Computed values

ligand-exchange pathway from InCl3 + GeH4 to InHCl2 + GeH3Cl in the gas phase; ωB97X-D3(BJ); R_In–Cl (reacting bond in reactant 1): 2.28 Å; Mayer bond order of the first reactant's reacting indium–chlorine bond: 1.06; Hirshfeld stockholder charge of the first reactant's indium atom: 0.67 e; d(Ge–H) of the reacting bond in the second reactant: 1.53 Å; Mayer bond order of the second reactant's reacting germanium–hydrogen bond: 0.96; Hirshfeld atomic charge q(Ge) in the second reactant: 0.24 e
gas-phase InCl3 + SiH2I2 ligand-exchange product complex before dissociation into InCl2I and SiH2ClI, S = 0; ωB97X-D3(BJ); r(In–Cl) of the scissile bond: 3.97 Å; Mayer bond order (MBO) of the In–Cl bond cleaved during the reaction: 0.00; r(Si–I) of the scissile bond: 4.02 Å; Mayer bond order (MBO) of the Si–I bond cleaved during the reaction: 0.02; In–I separation for the bond created by the reaction: 2.61 Å; Mayer bond order (MBO) of the In–I bond created during the reaction: 1.04